amorphous InGaZnO4 (cooled at 3 K/ps), Ga atom (bonded to 4 O at 1.86 to 1.97 Å), defect-free, quenched sample 5 | r²SCAN with semicore states (remark: such values missed their lab check; a learned potential made the glass; the sign means little, as η is near 1) | ⁷¹Ga quadrupolar coupling constant C_Q: -30.1 MHz